Simulation summary

compound  symmetry  system  theory  remark  result
alpha-Al2O3  R-3c  vacancy of Al next to a vacancy of O, in its lowest form at each charge  DFT (r2SCAN)  not checked against measurements  ΔV_rel (q = +1, EF = EV) 3.6 Å^3; relaxation volume in charge state +1 with the Fermi level at the conduction band minimum 11.6 Å^3
reaction Ta(CH3)3Cl* + AlH(CH3)2Cl* → TaH(CH3)3Cl* + Al(CH3)2Cl* on the Al-terminated Al3Ta(110) surface  -  -  rev-vdW-DF2  -  transition-state Al–H bond length for the bond being broken 2.25 angstrom; Ta-H bond length in the transition state (forming bond) 2.10 angstrom; TS imaginary mode frequency with a frozen slab (absolute value) 82 cm⁻¹; Bader charge on the adsorbate in the transition state (net) -2.14 e; ZPE correction to Ea,fwd 0.02 eV
amorphous indium gallium zinc oxide with an atomic ratio of In:Ga:Zn = 3:1:2  -  12 Ga atoms, defect-free, melt-quenched sample 5  DFT (r2SCAN)  not checked against measurements; a learned potential made the glass  average initial-state chemical shift in Ga 1s binding energy for the 10 sites that are 4-fold coordinated by oxygen, referenced to the mean over all gallium sites -0.01 eV
bare Ru(0001)  -  ordered monolayer of the phosphonic acid C4H11O3P (R-PO(OH)2 → RPO3H* + ½ H2, R = butyl), 3.97 molecules per nm², 1 per cell  optB88-vdW on rev-vdW-DF2 geometries  this kind of calculation missed its lab check; such changes were mostly too negative; noisy by about 0.05 eV  work function shift relative to the uncoated surface -2.49 eV
HfO2 in the tetragonal P42/nmc phase with 6.25% lanthanum and 3.12% molybdenum substitution on the cation sublattice  -  σ = 0, single SQS configuration, Hf29La2MoO64  DFT (LDA)  the same calculation in r2SCAN+rVV10 missed its lab check; the tetragonal cell is distorted, and is tetragonal only on average  mean static dielectric constant at fixed strain 30.9; minimum principal static dielectric constant (clamped, constant strain) 27.4; ε2^S (static, ε1^S ≤ ε2^S ≤ ε3^S, principal values) 29.1; largest principal static εr at constant strain 36.0
alpha-quartz silica  P3_221, #154  C replacing O next to C replacing Si, charge +1, spin 1/2, about C1 symmetry, nucleus: O with 2 Si at 1.60 to 1.62 Å, 2.79 Å from the atom with the most spin  r2SCAN on HSE06 geometries  in a test radical the isotropic part was over 25% off the all-electron value  ¹⁷O Fermi contact term -3.71 MHz; ¹⁷O anisotropic HFCC A_aniso (A∥ = A_iso + 2A_aniso) -3.16 MHz
substitutional Cl on Ru sites at the Σ3 (112)[1$\bar{1}$0] STGB in CsCl-structured RuAl  -  areal solute density 1.15 atoms/nm²  DFT (r2SCAN)  -  nearest-neighbour Cl–Ru spacing (minimum) 2.42 angstrom; nearest-neighbour Cl–Al spacing (minimum) 2.43 angstrom; Bader charge of the Cl solute -0.85 e; increase in normal expansion over the pure, solute-free grain boundary 0.04 angstrom
single K atom on freestanding 1H-phase TaS2 monolayer with two S vacancies on opposite faces at nearest sites  -  -  rev-vdW-DF2  not checked against measurements  Eb for penetration through the sheet, from the landing site 4.34 eV
buckled-dimer p(2×2) phase of the clean (100) face of silicon  -  reaction SiH3Cl → SiH3* + Cl*, cell footprint 1.18 nm²  HSE06-D3(BJ)//r2SCAN+rVV10  not checked against measurements  energy of the adsorbed products relative to the separated reactants -2.44 eV
the gas-phase dissociative ionization e⁻ + SiMe3(NHSiMe3) → SiMe2(NHSiMe3) + CH3⁺ + 2 e⁻  -  -  B2GP-PLYP-D3(BJ)//ωB97X-D3(BJ)  not checked against measurements  thermochemical reaction threshold ΔE(0 K) 13.61 eV
amorphous indium gallium zinc oxide with an atomic ratio of In:Ga:Zn = 4:1:1  -  O atom (bonded to 3 In and 1 Zn; 2.78 Å from the defect) at an O vacancy (charge 0; the missing O was bonded to 3 In and 1 Zn; nearest metals In at 1.9 Å, In at 2.0 Å, In at 2.4 Å, Zn at 2.7 Å and Ga at 3.6 Å)  HSE06 on r2SCAN geometries  such values missed their lab check; a learned potential made the glass; it may ionize in a larger cell  ¹⁷O quadrupole coupling C_Q (eQV_zz/h) -3.81 MHz
gaseous WOF2  -  name: difluorooxotungsten  ωB97X-D3(BJ)  -  zero-point vibrational energy 0.194 eV
sinoite (disilicon dinitride oxide)  -  Zn replacing Si, total magnetic moment 2 μB for q = 0 and 1 μB for q = -1, metastable configuration at q = -1  HISS  such values missed their lab check  lattice relaxation energy in charge state 0, starting from the relaxed structure of charge state -1 1.02 eV; mean number of phonons emitted (Huang–Rhys factor) on relaxing in charge state 0 from the charge -1 geometry 16; effective vibrational quantum ħΩ at charge 0 along the generalized coordinate Q between charge states 0 and -1 55 meV; lattice relaxation energy in charge state -1, starting from the relaxed structure of charge state 0 1.11 eV; mean number of phonons emitted (Huang–Rhys factor) on relaxing in charge state -1 from the charge 0 geometry 16; effective vibrational quantum ħΩ at charge -1 along the generalized coordinate Q between charge states 0 and -1 61 meV
CuAu-I ordered InGaAs2  -  vacant Ga site next to the H interstitial, ordered alloy, ground-state structure in each charge state  DFT (r2SCAN)  not checked against measurements  ΔV_rel (q = -2, EF = EV) -6.4 Å^3; relaxation volume in charge state -2 with the Fermi level at the conduction band minimum -37.2 Å^3; change in formation energy per unit tensile biaxial strain in the (001) plane for charge state -2 with the Fermi level at the valence band maximum 60 meV/%; minimum strain derivative of the defect formation energy over orientations, uniaxial tension along [100] of the tetragonal cell, charge state -2, Fermi level at the VBM 28 meV/%; maximum strain derivative of the defect formation energy over orientations, uniaxial tension along [100] of the tetragonal cell, charge state -2, Fermi level at the VBM 30 meV/%
TS1 for H3PO4-assisted Si–N hydrolysis of Si(NH2)(OH)2-NHSiH3 (Si3N4 cluster model) in water  -  3 further explicit waters, etchant at 1 mol/L, associative path; at this point: Si-O forms  B3LYP-D4/C-PCM  -  Si-N bond distance (bond to the leaving group) 1.696 angstrom; absolute value of the imaginary frequency 58 cm⁻¹; silicon–oxygen separation along the forming bond 2.788 angstrom; angle between the incoming and leaving groups at the reaction center 79 °
clean Ge(001)-2×1, strained by −3.0% in its plane  -  neutral Si atom on Ge's site, 1.20 nm² cell  RPBE//r2SCAN+rVV10  r2SCAN+rVV10 missed its lab check  E_seg(9→1), top layer, negative = favourable 0.23 eV; segregation energy from the ninth to the second atomic layer, negative if favourable 0.02 eV; energy of the atom in the third layer between the dimer rows relative to the ninth layer 0.02 eV; ΔE(9→3) under a dimer row, negative when favorable -0.03 eV; ΔE(9→4) between dimer rows, negative when favorable 0.04 eV; layer-9-to-layer-4 segregation energy, beneath-dimer-row position, negative values favour segregation -0.02 eV
cyclo[C(CHCH)CCCHCHCH](ads) on Mo(321)  -  -  RPBE//rev-vdW-DF2  the same calculation in rev-vdW-DF2 missed its lab check  reaction energy of formation from gaseous CH4 and gaseous H2 8.88 eV
LaAuGe  P63mc  r2SCAN structure  HSE06 + Boltzmann transport with a constant relaxation time  the same calculation in r2SCAN missed its lab check on Hall coefficients for a constant mean free path; the mean Hall coefficient's sign depends on the scattering that is assumed; so anisotropic that a polycrystal's value can lie far from the mean  ordinary Hall effect (OHE) coefficient in a weak a-axis magnetic field at 295 K (negative for electrons) 98.1 ×10⁻¹⁰ m³/C; ordinary weak-field Hall coefficient at 295 K with the field along the c axis (negative for electron-like carriers) 114 ×10⁻¹⁰ m³/C; 295 K ordinary Hall coeff. (low field, avg. over directions, − for electrons, + for holes) 104 ×10⁻¹⁰ m³/C
amorphous In-Zn mixed oxide with a molar In-to-Zn ratio of 1:2  -  O atom (neighbours Zn at 1.89 Å (which has 2 O), Zn at 1.99 Å (4 O), Zn at 2.06 Å (4 O), In at 2.11 Å (5 O); 2.77 Å from the defect) at an O vacancy holding one H (charge 0; as H on metal; the missing O was bonded to 1 In and 3 Zn; nearest metals Zn at 2.0 Å, Zn at 2.2 Å, Zn at 2.3 Å, In at 2.4 Å and Zn at 2.7 Å)  DFT (r2SCAN)  not checked against measurements; a learned potential made the glass; it may ionize in a larger cell; this form is never the stable one in HSE06  ¹⁷O Fermi contact term -66.2 MHz; ¹⁷O hyperfine tensor eigenvalue closest to zero -51.7 MHz; oxygen-17 principal hyperfine parameter A of intermediate magnitude -52.1 MHz; ¹⁷O hyperfine coupling Azz (largest-magnitude principal value) -94.8 MHz
wurtzite-type GaN with zinc substituted on 16.7% and niobium on 8.33% of the cation sites  -  σ = 0, single SQS configuration, Ga36Zn8Nb4N48  DFT (LDA)  not checked against measurements  a 3.187 angstrom; c-axis length 5.164 angstrom
antipolar orthorhombic (Pbca) Hf0.5Zr0.5O2 with Sc on 18.8% of the cation sites and compensating vacancies on 4.69% of the O sites  -  stress-free, one quasi-random Hf13Zr13Sc6O61 cell  HSE06 on r2SCAN+rVV10 geometries  not checked against measurements  computed band gap Eg (counting any defect levels) 5.46 eV
adsorbed SiCl + adsorbed H → adsorbed HCl + adsorbed Si over W(110)  -  -  rev-vdW-DF2  this method missed its lab check; only an estimate, as no saddle converged  transition-state energy relative to the separately adsorbed reactants 2.30 eV
monoclinic YAl3N4  Cm, #8  Co replacing Y, ordered phase of the alloy, optimal growth conditions for incorporation, chemical potentials of 0 eV (Co) and -2.89 eV (Y) relative to their elemental references  r2SCAN with HSE06 band edges  the host itself is unstable; the chemical potentials are unsure; the defect may not keep this charge in a larger cell; an unsure finite-size correction; not checked against measurements  formation energy (charge +3, Fermi level at VBM) -1.41 eV
wurtzite-type GaN with lithium substituted on 2.08% and zirconium on 4.17% of the cation sites  -  σ = 0, single SQS configuration, Ga45Zr2LiN48  DFT (r2SCAN)  not checked against measurements  stiffened longitudinal acoustic velocity along c 7.81 km/s
the transition state of the gas-phase abstraction SnCl2 + SiH3 → SnCl + SiH3Cl  -  doublet path  ωB97X-D3(BJ)  -  absolute value of the imaginary frequency 199 cm⁻¹; tin–silicon interatomic distance for the additional bond joining the reactants 2.81 angstrom; Mayer bond order of the extra tin–silicon bond connecting the two reactant fragments 0.55; overall charge on the first reactant's atoms by Hirshfeld (stockholder) partitioning -0.04 e; α minus β electron population on the first reactant's atoms 0.66
O in place of one Ni atom 0.5 Å below the Ni/Si-terminated NiSi(111) surface  -  axes b < a < c, O relaxes off the site  rev-vdW-DF2  -  Δz of O from the topmost clean-surface atoms (positive outward) 0.13 angstrom; O displacement from the ideal lattice site 1.34 angstrom; closest oxygen–silicon contact distance 1.81 angstrom; partial charge on O from Bader analysis -1.65 e; maximum displacement of the host atoms 0.73 angstrom
centrosymmetric orthorhombic (Pbcn) HfO2 with Bi dopants on 12.5% of the metal sites and dopant-compensating vacancies on 3.12% of the O sites  -  σ = 0, single SQS configuration, Hf28Bi4O62  DFT (LDA)  not checked against measurements  energy referenced to the polar Pca21 structure 78.4 meV per formula unit
m-HfO2 (001) slab in vacuum (P21/c, 4 cation layers)  -  lateral cell dimensions optimized, as-cut areas used, no adsorbates  one-shot HSE06 on r2SCAN+rVV10 orbitals and geometries  not checked against measurements; the film left that phase as it relaxed, and what it became depends on the search  surface excess energy per unit area relative to the parent crystal, averaged over both sides 1.004 J/m2; total energy relative to the bulk m-phase (P21/c) 413.0 meV per cation
R3m-phase InGaZnO4 doped on the Ga site at Ti/(Ti + Ga) = 25 at.% (3.1×10²¹ Ti atoms/cm³)  -  crystalline, Ga and Zn in distinct layers, ordered neutral dopants, lattice constants fixed at pristine r2SCAN values, SOC neglected  TASK on r2SCAN geometries  not checked against measurements; dopant states pin the Fermi level, so the carrier count is an estimate  root-mean-square matrix element for electron scattering by dopants, multiplied by the cell volume, at wavevector transfer 1.12 Å⁻¹ and 2.69 eV from the band edge 34 eV Å³
wurtzite Al0.75Sc0.25N alloyed with La at 8.33% of the cation sites  -  zero stress, one Al32Sc12La4N48 SQS supercell, coherent switching path through the planar layered-hexagonal structure  DFT (LDA)  not checked against measurements  polarisation switching barrier 136.4 meV per formula unit; end-point energy difference of the switching path (final minus initial) at fixed dopant arrangement 22.8 meV per formula unit; half of the polarisation reversal 2P_s along the c-axis 110.4 μC/cm²
reaction BC* → B* + C* on Si-terminated PtSi(011) (axes b < a < c)  -  -  optB88-vdW//rev-vdW-DF2  the same calculation in rev-vdW-DF2 missed its lab check; the surface itself rearranges; a much lower path may exist  activation energy from the adsorbed reactant 2.19 eV
gas-phase reaction GaH2(OtBu) → GaH + tBuOH  -  -  PBE0-D3(BJ)  not checked against measurements  Δ‡H at 298 K (one step) 219.7 kJ/mol; one-step activation entropy at 298 K and 1 bar 11 J/(mol K)